Calculated properties

1. InGaZnO4 in P2/m, Li on Zn's site next to Si on Ga's site, Ga and Zn ordered in rows, charge +1, spin 1/2, about C1 symmetry, nucleus: Ga with 4 O at 1.84 to 1.87 Å, 2.66 Å from the atom with the most spin: HSE06 (remark: the isotropic part lacks core polarization) gallium-69 hyperfine parameter along the principal axis of weakest coupling -31.0 MHz, gallium-69 hyperfine parameter along the principal axis of second-strongest coupling -31.4 MHz, largest-magnitude principal value of the ⁶⁹Ga hyperfine tensor -31.9 MHz
2. cubic GaAs, C atom occupying a Ga lattice site, charge state q = 0, spin S = 1/2: r2SCAN distance of the carbon atom from its nominal lattice position 0.01 angstrom
3. surface reaction between N(CH<sub>3</sub>)<sub>2</sub>* and H<sub>2</sub>O* giving HN(CH<sub>3</sub>)<sub>2</sub>* and OH* on molybdenum (110): harmonic transition-state theory on r2SCAN+rVV10//rev-vdW-DF2 (remark: the same calculation in rev-vdW-DF2 missed its lab check on barriers) log₁₀(k<sub>1</sub>/s⁻¹), forward step, per site with θ = 1 for each adsorbed reactant, T = 200 °C 7.3, log₁₀(k<sub>1</sub>/s⁻¹), forward step, per site with θ = 1 for each adsorbed reactant, T = 300 °C 8.2, log₁₀(k<sub>1</sub>/s⁻¹), forward step, per site with θ = 1 for each adsorbed reactant, T = 400 °C 8.8, log10 of the reverse rate coefficient in s⁻¹ per surface site at 300 °C, for unit coverages of the reacting species 3.1
4. alpha-quartz SiO<sub>2</sub> in #154, Sn atom occupying a Si lattice site neighboring an O interstitial, q = +2, point group C1: PBEsol at r2SCAN's lattice O–O bond length at the defect 1.238 angstrom
5. gaseous HfI(NMe2), name: (dimethylamido)iodohafnium: ωB97M-V//ωB97X-D3(BJ) Hf(5d) character of the attached electron's orbital at the anion's equilibrium geometry 91 %, weight of the relaxed anion's excess-electron orbital outside the span of the occupied free-atom shells 6 %, r.m.s. radius of the attached electron's orbital in the geometry-optimised anion 1.6 angstrom
6. saddle point for the gas-phase MoOCl<sub>3</sub> + H<sub>2</sub>O → Mo(OH)<sub>2</sub>Cl<sub>3</sub> addition, reaction path with spin multiplicity 2: ωB97X-D3(BJ) interatomic distance R(H-O) of the cleaving bond 1.35 angstrom, Mayer bond order (MBO) of the H–O bond being broken 0.32, distance between the Mo and O atoms of the bond being made 2.08 angstrom, Mayer bond order of the forming Mo-O bond 0.66, distance between the H and O atoms of the bond being made 1.14 angstrom, Mayer bond order of the forming H-O bond 0.57
7. solid Zr(C14H20NSi2)(NMe2) (C14H20NSi2 has SMILES C[Si](C)([N-][Si](C)(C)[c-]1cccc1)[c-]1cccc1), molecular crystal, SG P21/c, 4 f.u./primitive cell: r2SCAN-D4//rev-vdW-DF2 (remark: the same calculation in rev-vdW-DF2 missed its lab check on differences between like compounds) static sublimation energy without vibrational contributions 105.6 kJ/mol, ΔH<sub>sub</sub>(298 K) estimated as ΔE<sub>static</sub> − 2RT 100.7 kJ/mol, dispersion component (D4) of the static energy of sublimation 72.2 kJ/mol
8. chlorinated α-Al2O3(0001), with 5.1 terminal Cl and 5.1 bridging OH per nm², band of the bend of OH bonded to three Al (the higher in wavenumber of 2 such; 7 modes per cell), 1.4 nm² per periodic cell: r2SCAN+rVV10 (remark: such values missed their lab check in r2SCAN+rVV10) harmonic wavenumber of the lowest mode in the band 1084 cm⁻¹, highest harmonic normal-mode frequency within the band 1093 cm⁻¹